Calculated properties

Formula & Symmetry & Case & Functional & Remark & Result \\
\hline
bare Rh(111) & - & intact adsorbed SiH3(NiPr2), coverage 1.01 per nm² & r²SCAN on r²SCAN+rVV10 geometries & at best metastable, as a reacted form is lower & Φ (with adsorbate) 4.66 eV \\
W deposition reaction WOCl$_4$(g) + 4/3 NH$_3$(g) → W(s) + 2/3 N$_2$(g) + 1/2 O$_2$(g) + 4 HCl(g) & - & - & r²SCAN+rVV10//rev-vdW-DF2 & this method missed its lab check, putting depositions too far uphill & electronic energy change of the reaction, ΔE 5.02 eV; reaction free energy at 200 °C with each gas at 1 bar 2.80 eV; reaction free energy at 300 °C with each gas at 1 bar 2.43 eV; reaction free energy at 400 °C with each gas at 1 bar 2.05 eV \\
Ge_2O≡Ge• dangling bond with added NH$_2$, near the GeO$_2$/Ge(001) interface & - & 0.8 Å from interface 1 on the Ge side & HSE06 hybrid DFT & one site in one model; the passivant also bonds to other atoms; its depth differs with its charge & spin-only total magnetic moment of the supercell, charge state 0 0.00 μB \\
bimolecular oxidative-addition reaction between Ir(CH$_2$CHCH$_2$)(CO)$_2$(g) and CH$_4$(g) producing IrH(CH$_2$CHCH$_2$)(CH$_3$)(CO)$_2$(g) & - & - & PBE0-D3(BJ)//ωB97X-D3(BJ) & the same calculation in ωB97M-V missed its lab check on activation energies & H(TS) − H(separated reactants) at 298 K on the singlet (S = 0) surface 126.2 kJ mol⁻¹ \\
amorphous In-Ga oxide (In:Ga = 1:2) & - & In atom (bonded to 6 O; 3.31 Å from the defect) at interstitial H (charge -1; as H on metal; nearest metals Ga at 1.7 Å, In at 1.9 Å, Ga at 3.0 Å, Ga at 3.3 Å and In at 3.3 Å) & r2SCAN meta-GGA & such values missed their lab check, which had only other elements; a learned potential made the glass; usually not the lowest form at this charge & ¹¹⁵In nuclear quadrupole coupling constant (C_Q) -300 MHz; η$_Q$ 0.29 \\
H interstitial in low-density amorphous InGaZnO$_4$ (5.53 g/cm³) & - & - & HSE06 hybrid DFT & a learned potential made the glass; the activation energy is too high, to judge by measurements & standard deviation among samples of the long-range migration barrier measured from the deepest site, charge +1 0.10 eV \\
InN & P6$_3$mc, hexagonal & WZ, [10$\bar{1}$0] tension, other σ$_{ij}$ = 0 & r2SCAN meta-GGA & - & length of the most stretched In–N bond at 0% tensile strain 2.161 Å; length of the most stretched In–N bond at 1% tensile strain 2.166 Å; length of the most stretched In–N bond at 2.5% tensile strain 2.175 Å; length of the most stretched In–N bond at 5% tensile strain 2.192 Å; length of the most stretched In–N bond at 7.5% tensile strain 2.211 Å; length of the most stretched In–N bond at 10% tensile strain 2.235 Å \\
anatase TiO$_2$ & - & $\mathrm{Mg_{Ti}}$ defect, total spin moment of 2 μB in the +2 charge state and 1 μB in the +1 charge state & r2SCAN meta-GGA & the same atoms are lower as another defect; one charge would lose its carrier to a band; such values missed their lab check & accepting-mode phonon energy ħΩ for charge state +2, along the +2/+1 configuration coordinate 32 meV; lattice relaxation energy in charge state +1, starting from the relaxed structure of charge state +2 1.04 eV; Huang-Rhys parameter for charge state +1, from the relaxed geometry of charge state +2 20; accepting-mode phonon energy ħΩ for charge state +1, along the +2/+1 configuration coordinate 45 meV; free-to-bound emission linewidth at 0 K (electron capture in charge state +2) 0.61 eV \\
NiSi & Pnma & Ga-O pair (Ga on Si's site and O off-centre on a vacant Ni site), MnP type structure, 96-site supercell, 3.63 Å apart, on lattice sites 4.09 Å apart, sharing no host neighbours, O beside 3 Si & RPBE on rescaled r²SCAN geometries & not checked against measurements; may include binding to the vacancy beside O & binding energy (positive for attraction) -0.002 eV \\
second intermediate of the SiH$_2$(OH)–GeH$_3$ cluster (modelling SiGe) during aqueous cleavage of its Si–Ge bond by HF$_2$⁻ with NH$_4$⁺ & - & 3 further explicit waters, etchant at 1 mol/L, its parts already together, associative path; at this point: with the bond broken and a new group on the center & B3LYP-D4/C-PCM & - & Si–Ge distance to the leaving group 4.323 Å; new Si–F bond length 1.637 Å; bond angle between the newly attached and departing groups 98 deg \\
ZnO(10$\bar{1}$0) (wurtzite), fluorinated, 11.9 F per square nanometre & - & N atom (bonded to 2 C and Si, and to Zn of the surface) of intact adsorbed SiMe2(NMe2)2, surface concentration Γ = 0.75 nm⁻² & PBEsol ΔSCF on r²SCAN+rVV10 geometries & its lab check passed, but had no case like this; the surface is metastable, as it has a lower form; a bond of the surface opens & N 1s core-level binding energy (CLBE, from the surface's pre-adsorption vacuum level, aligned to one measured peak) 405.65 eV \\
(0001)-oriented wurtzite Al$_{0.67}$Sc$_{0.33}$N between shorted (110)-oriented molybdenum electrodes & - & 8 cation planes thick, ordered alloy with zigzag chains of the rarer cation, bcc Mo strained to fit the film, abrupt single-domain model, with 1/3 N removed for each outermost cation at its top interface, polarized toward the top interface & LDA on r²SCAN+rVV10 geometries & not checked against measurements; includes any change in the interface's reconstruction & energy change from the stoichiometric interface (relative to N2 at 0 K, uncorrected) 3.08 eV per N removed \\